Computed values

r²SCAN+D3(BJ) run on PbHgTe2 (R3m), sheet, 1 layer finished: orientationally averaged effective hole mass (harmonic average) = 0.113 m_e
DFT-PBEsol run on Cl₃FRb₄ (Pm-3m) (remark: doubtful) finished: orientationally averaged effective hole mass (harmonic average) = 5.358 m_e